DFT results

formula, space group, functional, result
Mg2ZnGa, P21/m, r2SCAN, bare plasma frequency ωpl 6.86 eV; rms Fermi velocity ⟨v_F²⟩^(1/2) 11.1 ×10⁵ m/s; interconnect figure of merit ρλ 12.3 ×10⁻¹⁶ Ω m²; minimum plasma frequency 4.76 eV; maximum plasma frequency 8.37 eV; ρ × λ (best axis) 9.20 ×10⁻¹⁶ Ω m²
La5Si2B8, P4/mbm, r2SCAN, bare plasma frequency ωpl 2.49 eV; rms Fermi velocity ⟨v_F²⟩^(1/2) 3.42 ×10⁵ m/s; interconnect figure of merit ρλ 29.4 ×10⁻¹⁶ Ω m²; minimum plasma frequency 0.98 eV; maximum plasma frequency 2.97 eV; ρ × λ (best axis) 21.0 ×10⁻¹⁶ Ω m²
La2Mg17Ru4, I-42m, r2SCAN, bare plasma frequency ωpl 2.21 eV; rms Fermi velocity ⟨v_F²⟩^(1/2) 2.93 ×10⁵ m/s; interconnect figure of merit ρλ 32.4 ×10⁻¹⁶ Ω m²; minimum plasma frequency 2.21 eV; maximum plasma frequency 2.22 eV; ρ × λ (best axis) 30.6 ×10⁻¹⁶ Ω m²
Sc4Cu2AuZn, R-3m, r2SCAN, bare plasma frequency ωpl 4.52 eV; rms Fermi velocity ⟨v_F²⟩^(1/2) 4.62 ×10⁵ m/s; interconnect figure of merit ρλ 11.5 ×10⁻¹⁶ Ω m²; minimum plasma frequency 4.33 eV; maximum plasma frequency 4.62 eV; ρ × λ (best axis) 11.2 ×10⁻¹⁶ Ω m²
GdPt4In, F-43m, r2SCAN, bare plasma frequency ωpl 3.57 eV; rms Fermi velocity ⟨v_F²⟩^(1/2) 3.98 ×10⁵ m/s; interconnect figure of merit ρλ 16.2 ×10⁻¹⁶ Ω m²; spin polarization of the current 6 %
K2N3, Fdd2, r2SCAN+rVV10, bare plasma frequency ωpl 2.31 eV; rms Fermi velocity ⟨v_F²⟩^(1/2) 5.99 ×10⁵ m/s; interconnect figure of merit ρλ 54.8 ×10⁻¹⁶ Ω m²; minimum plasma frequency 0.41 eV; maximum plasma frequency 2.85 eV; ρ × λ (best axis) 36.0 ×10⁻¹⁶ Ω m²
Pd8Ge2Si, C2/m, r2SCAN, bare plasma frequency ωpl 4.72 eV; rms Fermi velocity ⟨v_F²⟩^(1/2) 6.17 ×10⁵ m/s; interconnect figure of merit ρλ 14.2 ×10⁻¹⁶ Ω m²; minimum plasma frequency 3.70 eV; maximum plasma frequency 5.63 eV; ρ × λ (best axis) 10.7 ×10⁻¹⁶ Ω m²
Sc2NiSi, Amm2, r2SCAN, bare plasma frequency ωpl 3.36 eV; rms Fermi velocity ⟨v_F²⟩^(1/2) 3.80 ×10⁵ m/s; interconnect figure of merit ρλ 17.4 ×10⁻¹⁶ Ω m²; minimum plasma frequency 1.34 eV; maximum plasma frequency 5.25 eV; ρ × λ (best axis) 7.62 ×10⁻¹⁶ Ω m²
IrPt3, P4/nmm, r2SCAN, bare plasma frequency ωpl 6.75 eV; rms Fermi velocity ⟨v_F²⟩^(1/2) 4.26 ×10⁵ m/s; interconnect figure of merit ρλ 5.23 ×10⁻¹⁶ Ω m²; minimum plasma frequency 5.80 eV; maximum plasma frequency 7.18 eV; ρ × λ (best axis) 4.59 ×10⁻¹⁶ Ω m²
Pd6In2Bi, P-62m, r2SCAN, bare plasma frequency ωpl 4.92 eV; rms Fermi velocity ⟨v_F²⟩^(1/2) 6.71 ×10⁵ m/s; interconnect figure of merit ρλ 14.7 ×10⁻¹⁶ Ω m²; minimum plasma frequency 4.88 eV; maximum plasma frequency 5.00 eV; ρ × λ (best axis) 13.1 ×10⁻¹⁶ Ω m²
Pd2InBi, P4/mmm, r2SCAN, bare plasma frequency ωpl 6.24 eV; rms Fermi velocity ⟨v_F²⟩^(1/2) 8.61 ×10⁵ m/s; interconnect figure of merit ρλ 11.5 ×10⁻¹⁶ Ω m²; minimum plasma frequency 5.68 eV; maximum plasma frequency 6.50 eV; ρ × λ (best axis) 11.1 ×10⁻¹⁶ Ω m²
ZrPd6Zn5, Cmmm, r2SCAN, bare plasma frequency ωpl 4.24 eV; rms Fermi velocity ⟨v_F²⟩^(1/2) 6.09 ×10⁵ m/s; interconnect figure of merit ρλ 17.4 ×10⁻¹⁶ Ω m²; minimum plasma frequency 2.72 eV; maximum plasma frequency 5.49 eV; ρ × λ (best axis) 10.6 ×10⁻¹⁶ Ω m²
Hf3IrZn2, P-3m1, r2SCAN, bare plasma frequency ωpl 3.19 eV; rms Fermi velocity ⟨v_F²⟩^(1/2) 3.44 ×10⁵ m/s; interconnect figure of merit ρλ 17.4 ×10⁻¹⁶ Ω m²; minimum plasma frequency 2.90 eV; maximum plasma frequency 3.32 eV; ρ × λ (best axis) 15.8 ×10⁻¹⁶ Ω m²
Zr2Fe5SiB2, Pm, r2SCAN, bare plasma frequency ωpl 1.84 eV; rms Fermi velocity ⟨v_F²⟩^(1/2) 2.02 ×10⁵ m/s; interconnect figure of merit ρλ 36.0 ×10⁻¹⁶ Ω m²; minimum plasma frequency 1.05 eV; maximum plasma frequency 2.64 eV; ρ × λ (best axis) 20.1 ×10⁻¹⁶ Ω m²
Ni4Pt5Ag, P4/mmm, r2SCAN, bare plasma frequency ωpl 5.98 eV; rms Fermi velocity ⟨v_F²⟩^(1/2) 4.73 ×10⁵ m/s; interconnect figure of merit ρλ 8.34 ×10⁻¹⁶ Ω m²; minimum plasma frequency 4.48 eV; maximum plasma frequency 6.60 eV; ρ × λ (best axis) 6.65 ×10⁻¹⁶ Ω m²
dizirconium carbide, P4_2/mnm, r2SCAN, bare plasma frequency ωpl 3.99 eV; rms Fermi velocity ⟨v_F²⟩^(1/2) 4.08 ×10⁵ m/s; interconnect figure of merit ρλ 13.3 ×10⁻¹⁶ Ω m²; minimum plasma frequency 3.76 eV; maximum plasma frequency 4.41 eV; ρ × λ (best axis) 11.0 ×10⁻¹⁶ Ω m²